First-principles data

r2SCAN meta-GGA predicts that Ca2Rh2Al [No. 15] has a G of 33 GPa and a Young's modulus of elasticity of 86 GPa. r2SCAN, harmonic predicts that Cd2Zn [No. 225] has a softest optical mode frequency at the Γ point (r2SCAN, negative for an unstable mode) of 97 cm-1, a r2SCAN wavenumber of the highest optical mode at Γ excluding the non-analytical term of 149 cm-1, a minimum r2SCAN phonon frequency at cell-doubling zone-boundary points (negative if imaginary) of 37 cm-1, a largest imaginary phonon frequency (r2SCAN, given as negative, 0 if none) of 0 cm-1, an upper limit of the r2SCAN phonon spectrum of 167 cm-1 and a mean vibrational frequency from the r²SCAN functional of 98 cm-1. Meep, on r2SCAN+U with the gap of HSE06 predicts that strontium cobalt tungstate (Sr2CoWO6) [No. 12] has a 248 nm extinction ratio as a wire-grid polarizer of 12.4 dB and an optical transmission through the wire-grid polarizer (WGP) at 248 nm of 64 %. r2SCAN meta-GGA predicts that Pr3Pt8Ga3 [No. 12] (remark: 4f moments left out) has a magnetic moment per atom of 0.00 Bohr magnetons per atom. r2SCAN meta-GGA predicts that chernovite-(Y) (yttrium arsenate) has a magnetic moment per atom of 0.00 Bohr magnetons per atom. r2SCAN meta-GGA gives a Co3GaGe2(0001) slab [No. 191] a workfunction of 4.88 eV. r2SCAN meta-GGA gives Ni7Cu2 [No. 162] an incompressibility of 205 GPa. r2SCAN meta-GGA predicts that Nd2ZnSi3 [No. 44] has a formation energy of -0.76 eV/atom.